Simulation summary

formula & case & theory & remark & result \\
\hline
Si(111):H with one H per top Si & 1.15 nm² cell & HSE06//r2SCAN+rVV10 & - & valence band edge of the slab, referenced to the vacuum level -5.15 eV; slab E_C relative to the vacuum level -3.44 eV \\
amorphous SiO₂ surface with a coverage of 4.1 OH/nm² & etch step (*O)SiF3 + NH3(g) → *OH + SiF3(NH2)(g) (NH3 breaking the last Si-O back bond; once the site has reacted with 2 HF), at the Si that starts bonded to F at 1.56, F at 1.57, F at 1.57 and O at 1.60 Å, whose 1.60 Å bond breaks, 1.45 nm² cell & r2SCAN+rVV10 & one patch of a glass that a learned potential made; one site of one small amorphous model; the surface is metastable, as it has a lower form & E_HOMO − E_vac of the slab before reaction -8.19 eV; pre-reaction lowest unoccupied energy level of the slab with respect to vacuum -1.76 eV; change in surface-normal dipole per cell at the TS vs. the pre-reaction surface (outward positive) 0.13 e Å \\
(101̄0)-oriented β-Si₃N₄ covered by NH₂ and NH species at respective areal densities of 4.5 and 4.5 per nm² & etch step (*N)3Si(NH2) + H2O(g) → (*N)2Si(NH2)(OH) + *NH (H2O breaking the Si-N back bond), 1.32 nm² cell & r2SCAN+rVV10 & - & E_HOMO − E_vac of the slab before reaction -4.84 eV; pre-reaction lowest unoccupied energy level of the slab with respect to vacuum -0.72 eV \\
OH-terminated amorphous HfO₂ (6.7 OH nm⁻²) & inhibitor layer of hexamethyldisilazane (bound by SiMe3(NHSiMe3) + H* → SiC3H9* + SiC3H11N), 1.19 nm² cell, 0.8 molecules per nm² & r2SCAN+rVV10 & one patch of a glass that a learned potential made; this layer may not form & energy of the highest occupied electronic state of the slab with respect to the vacuum level -5.70 eV; lowest unoccupied eigenvalue of the slab, aligned to the vacuum level -1.42 eV \\
H/Ge(110) at a coverage of one H on every top-layer Ge atom & etch step (*Ge)(*GeH)2GeF + HF(g) + NH3(g) → (*Ge)(*GeH)GeF2 + *GeH2 + NH3(g) (HF breaking the Ge-Ge chain bond, with NH3 as the proton's relay), 1.36 nm² cell & r2SCAN+rVV10 & its k-points omit Γ, so the gap may be too wide & E_HOMO − E_vac of the slab before reaction -5.18 eV; pre-reaction lowest unoccupied energy level of the slab with respect to vacuum -3.05 eV; top of the slab's occupied states relative to vacuum at the end of the step, with any evolved gas removed -5.27 eV \\